When a Na substitutional on K (NaK) (site 4 of 4) in potassium orthostannate (K₄SnO₄) (P-1) (on 1 of 16 sublattice sites) is calculated with r²SCAN+rVV10, the energy of substitution is 0.19 eV.

When a vanadium substitutional on Zn in ordered Cd₀.₅Zn₀.₅Te (P3m1) (on 1 of 9 sublattice sites) is calculated with SevenNet-l3i5 (machine-learned potential), the energy of substitution is 1.24 eV.

When Ru substituting for Rh in RhP3 (Im-3) (1 in 8) is calculated with PBEsol, the energy of substitution is 0.35 eV.

We ran HSE06 on a Cu substitutional on Ni (CuNi) in half-Heusler BiNiZr (on 1 of 8 sublattice sites) and found that its energy of substitution is 1.66 eV.

We ran PBEsol+D3 on Al substituting for Si in SnSiO4 (Cmmm) (1 in 4) (remark: doubtful: it includes the strain energy of another functional's geometry) and found that its energy of substitution is 0.56 eV.

We ran PET-OMat-S (machine-learned potential) on As substituting for Si in ZrSiS (P4/nmm) (1 in 8) and found that its energy of substitution is 0.08 eV.

We ran SevenNet-0 (machine-learned potential) on an Y substitutional on Ba (YBa) in CuBa (R-3m) (on 1 of 14 sublattice sites) and found that its energy of substitution is 0.15 eV.

We ran LDA on a N substitutional on Te (NTe) in rock-salt gallium(II) telluride (Fm-3m) (on 1 of 16 sublattice sites) (remark: doubtful: it includes the strain energy of another functional's geometry) and found that its energy of substitution is 1.43 eV.

We ran r2SCAN on a Mn substitutional on Cr (MnCr) in FeCrY₂ (R3m) (on 1 of 7 sublattice sites) and found that its energy of substitution is -0.36 eV.

We ran PBEsol on a Zn substitutional on Al (ZnAl) (site 2 of 3) in ordered In₀.₄Al₀.₆P₀.₆As₀.₄ (Imm2) (on 1 of 15 sublattice sites) and found that its energy of substitution is 1.30 eV.

When a Ba substitutional on Sr (BaSr) (8-fold site) in Sr₂B₂S₅ (P1) (on 1 of 8 sublattice sites) is calculated with PBEsol, the energy of substitution is -0.02 eV.

When Ir substituting for In (site 2 of 2) in gamma-InSe (R3m) (1 in 14) is calculated with HSE06 (remark: doubtful: it includes the strain energy of another functional's geometry), the energy of substitution is 2.76 eV.